Calculated properties

## amorphous indium gallium zinc oxide with an atomic ratio of In:Ga:Zn = 3:1:1, O atom (bonded to 1 In and 3 Zn at 1.92 to 2.22 Å), melt-quench model no. 2, without defects
LAK on r2SCAN geometries results
remark: such values missed their lab check; a learned potential made the glass
NQCC C_Q for ¹⁷O: 1.39 MHz

## amorphous indium gallium zinc oxide with an atomic ratio of In:Ga:Zn = 1:3:2, O atom (bonded to 2 Ga and 1 Zn at 1.84 to 2.00 Å), melt-quench model no. 4, without defects
DFT-r2SCAN results
remark: such values missed their lab check; a learned potential made the glass
NQCC C_Q for ¹⁷O: 5.86 MHz
η<sub>Q</sub>: 0.41

## amorphous indium gallium zinc oxide with an atomic ratio of In:Ga:Zn = 3:1:2, O atom (bonded to 3 In and 1 Zn; 2.90 Å from the defect) at interstitial H (charge -1; as a hydroxyl; nearest metals Zn at 2.4 Å, Zn at 2.4 Å, Zn at 2.6 Å, In at 2.6 Å and In at 2.7 Å)
DFT-r2SCAN results
remark: such values missed their lab check; a learned potential made the glass; it may ionize in a larger cell; metals trap two of the electrons, and in HSE06 such forms are almost never as stable as charge +1
NQCC C_Q for ¹⁷O: -0.85 MHz
η<sub>Q</sub>: 0.49

## amorphous indium gallium zinc oxide with an atomic ratio of In:Ga:Zn = 1:1:2, O atom (of a hydroxyl; neighbours Ga at 1.85 Å (which has 4 O), In at 2.36 Å (4 O), In at 2.44 Å (5 O); H at 0.984 Å; 0.98 Å from the defect) at interstitial H (charge -1; as a hydroxyl; nearest metals Ga at 2.4 Å, In at 2.7 Å, In at 2.8 Å, Zn at 3.0 Å and In at 3.0 Å)
LAK on r2SCAN geometries results
remark: such values missed their lab check; a learned potential made the glass; it may ionize in a larger cell; metals trap two of the electrons, and in HSE06 such forms are almost never as stable as charge +1; includes a lasting rearrangement of the glass
NQCC C_Q for ¹⁷O: -5.78 MHz
η<sub>Q</sub>: 0.46

## InGaZnO<sub>4</sub> (amorphous, low density, 5.24 g/cm³), O atom (bonded to 1 In, 1 Ga and 2 Zn at 1.87 to 2.21 Å), melt-quench model no. 2, without defects
HSE06 on r2SCAN geometries results
remark: such values missed their lab check; a learned potential made the glass
NQCC C_Q for ¹⁷O: 3.38 MHz

## amorphous indium gallium zinc oxide with an atomic ratio of In:Ga:Zn = 10:1:1, O atom (bonded to 4 In; to 3 In without the defect; 3.62 Å from the defect) at interstitial H (charge -1; as a hydroxyl; nearest metals In at 2.6 Å, Ga at 2.6 Å, Ga at 2.8 Å, In at 2.8 Å and In at 3.1 Å)
HSE06 on r2SCAN geometries results
remark: such values missed their lab check; a learned potential made the glass; it may ionize in a larger cell; metals trap two of the electrons, and in HSE06 such forms are almost never as stable as charge +1; includes a lasting rearrangement of the glass
NQCC C_Q for ¹⁷O: -3.59 MHz

## amorphous indium gallium zinc oxide with an atomic ratio of In:Ga:Zn = 3:2:1, O atom (bonded to 1 In, 1 Ga and 1 Zn; 3.77 Å from the defect) at an O vacancy holding one H (charge -1; as H on metal; the missing O was bonded to 2 In and 1 Zn; nearest metals In at 2.0 Å, Zn at 2.3 Å, In at 2.5 Å, Ga at 2.8 Å and Ga at 3.4 Å)
HSE06 on r2SCAN geometries results
remark: such values missed their lab check; a learned potential made the glass; it may ionize in a larger cell; metals trap two of the electrons, and in HSE06 such forms are almost never as stable as charge +1
NQCC C_Q for ¹⁷O: -3.70 MHz

## amorphous indium gallium zinc oxide with an atomic ratio of In:Ga:Zn = 4:2:3, O atom (bonded to 3 In and 1 Zn; 3.40 Å from the defect) at an O vacancy (charge +2; the missing O was bonded to 1 In, 1 Ga and 2 Zn; nearest metals Zn at 2.3 Å, Zn at 2.3 Å, Ga at 2.9 Å, Ga at 3.2 Å and In at 3.7 Å)
LAK on r2SCAN geometries results
remark: such values missed their lab check; a learned potential made the glass; includes a lasting rearrangement of the glass; the sign means little, as η is near 1
NQCC C_Q for ¹⁷O: 2.43 MHz

## amorphous indium gallium zinc oxide with an atomic ratio of In:Ga:Zn = 2:2:1, O atom (bonded to 2 In and 1 Ga; 3.82 Å from the defect) at interstitial H (charge -1; as a hydroxyl; nearest metals Ga at 2.7 Å, In at 2.7 Å, In at 2.8 Å, In at 2.9 Å and In at 3.1 Å)
LAK on r2SCAN geometries results
remark: such values missed their lab check; a learned potential made the glass; metals trap two of the electrons, and in HSE06 such forms are almost never as stable as charge +1
NQCC C_Q for ¹⁷O: 3.28 MHz

## amorphous Ga-Zn oxide (Ga:Zn = 1:5), O atom (bonded to 2 Ga and 1 Zn at 1.80 to 1.96 Å), defect-free, quenched sample 1
r2SCAN with semicore states results
remark: such values missed their lab check; a learned potential made the glass
NQCC C_Q for ¹⁷O: 5.37 MHz

## amorphous In-Ga oxide (In:Ga = 1:1), O atom (bonded to 3 In and 1 Ga at 2.12 to 2.22 Å), defect-free, quenched sample 3
r2SCAN with semicore states results
remark: such values missed their lab check; a learned potential made the glass
NQCC C_Q for ¹⁷O: 3.19 MHz

## amorphous indium gallium zinc oxide with an atomic ratio of In:Ga:Zn = 1:1:4, O atom (bonded to 1 In and 3 Zn at 1.97 to 2.42 Å), melt-quench model no. 1, without defects
r2SCAN with semicore states results
remark: such values missed their lab check; a learned potential made the glass
NQCC C_Q for ¹⁷O: -2.66 MHz

## Ga-Zn-O in the amorphous phase (Ga:Zn at. ratio 5:1), O atom (bonded to 3 Ga; 3.36 Å from the defect) at interstitial H (charge +1; as a hydroxyl; nearest metals Ga at 2.4 Å, Ga at 2.6 Å, Ga at 2.6 Å, Ga at 2.8 Å and Ga at 3.4 Å)
DFT-r2SCAN results
remark: such values missed their lab check; a learned potential made the glass; includes a lasting rearrangement of the glass
NQCC C_Q for ¹⁷O: 4.85 MHz
η<sub>Q</sub>: 0.53

## amorphous In-Ga-Zn oxide (In:Ga:Zn = 1:2:1), O atom (bonded to 1 In and 2 Ga at 1.83 to 2.18 Å), defect-free, quenched sample 3
r2SCAN with semicore states results
remark: such values missed their lab check; a learned potential made the glass
NQCC C_Q for ¹⁷O: 5.27 MHz

## amorphous In-Ga-Zn oxide (In:Ga:Zn = 2:1:1), O atom (bonded to 2 In, 1 Ga and 1 Zn; 2.91 Å from the defect) at interstitial H (charge -1; as H on metal; nearest metals In at 1.8 Å, Zn at 2.0 Å, In at 2.8 Å, In at 2.9 Å and Ga at 2.9 Å)
LAK on r2SCAN geometries results
remark: such values missed their lab check; a learned potential made the glass; usually not the lowest form at this charge
NQCC C_Q for ¹⁷O: 2.57 MHz

## amorphous In-Zn oxide (In:Zn = 1:3), O atom (bonded to 2 In and 2 Zn; 2.82 Å from the defect) at an O vacancy (charge +2; the missing O was bonded to 2 In and 2 Zn; nearest metals Zn at 1.8 Å, Zn at 2.4 Å, In at 2.6 Å, Zn at 2.6 Å and In at 2.7 Å)
DFT-r2SCAN results
remark: such values missed their lab check; a learned potential made the glass
NQCC C_Q for ¹⁷O: 5.05 MHz
η<sub>Q</sub>: 0.16

## amorphous indium gallium zinc oxide with an atomic ratio of In:Ga:Zn = 1:3:6, O atom (bonded to 1 Ga and 3 Zn at 1.83 to 2.04 Å), melt-quench model no. 3, without defects
LAK on r2SCAN geometries results
remark: such values missed their lab check; a learned potential made the glass
NQCC C_Q for ¹⁷O: 2.58 MHz

## amorphous indium gallium zinc oxide with an atomic ratio of In:Ga:Zn = 4:1:1, O atom (bonded to 3 In and 1 Zn at 1.91 to 2.22 Å), melt-quench model no. 1, without defects
DFT-r2SCAN results
remark: such values missed their lab check; a learned potential made the glass
NQCC C_Q for ¹⁷O: -2.33 MHz
η<sub>Q</sub>: 0.63

## non-crystalline Ga<sub>2</sub>O<sub>3</sub>, O atom (bonded to 3 Ga; 3.14 Å from the defect) at an O vacancy (charge 0; the missing O was bonded to 3 Ga; nearest metals Ga at 1.3 Å, Ga at 1.8 Å, Ga at 1.9 Å, Ga at 3.2 Å and Ga at 3.4 Å)
DFT-r2SCAN results
remark: such values missed their lab check; a learned potential made the glass; includes a lasting rearrangement of the glass
NQCC C_Q for ¹⁷O: 5.44 MHz
η<sub>Q</sub>: 0.16